First-principles data

r2SCAN+rVV10 predicts that the (001) surface of KMgSb (P4/nmm) has an electron affinity χ from a semilocal functional of 0.67 eV and an ionisation potential from a semi-local functional of 2.40 eV.

r2SCAN predicts that Fe₂Si (P3̄m1, trigonal) has a calculated density of 7.33 g/cm3, a decomposition energy (negative if stable) of 28 meV atom⁻¹, an atomization energy per atom of 4.87 eV atom⁻¹ and a D(E_F) of 0.27 per eV per atom. Experiment gives Fe2Si (phase not stated) a density of 7 g/cm³.

r2SCAN predicts that β-Ga₂Se₃ (Cc, monoclinic) (remark: no self-trapped carrier was found) has an E_ST(h⁺) of 0.00 eV.

r2SCAN predicts that CaYCuAs₂(0001) surface (P6₃mc, hexagonal) has a surface energy per unit area of 1.12 J/m2.

r2SCAN predicts that Sc₃₂GaSb₃₁ (Im3̄m, cubic) (treated as non-magnetic) has a cell volume per atom of 23.7 Å^3/atom.

RPA on RPBE's orbitals, for r2SCAN's lowest face gives NiGaSi (F4̄3m, cubic) a RPA surface energy of 1.56 J/m2.

r2SCAN gives TiTaAlC (P3̄m1, trigonal) an incompressibility of 176 GPa.

r2SCAN+rVV10 gives Bi₂AsTe(112̄0) surface (R3̄m, rhombohedral) a work function Φ of 4.15 eV.